{"formula": "CaAgSeI", "sg": "R-3m", "xc": "DFT-LDA", "calculated smallest direct gap [eV]": 1.422}
{"formula": "GaAlB2N4", "sg": "Amm2", "case": "+1.6% (001) biaxial strain", "xc": "DD-PBE0", "calculated smallest direct gap [eV]": 4.636}